r2SCAN+SOC gives the tungsten aluminum carbide W<sub>2</sub>AlC (Cm, No. 8) a DOS within ~0.4 eV of E<sub>F</sub> of 0.578 states/eV per atom.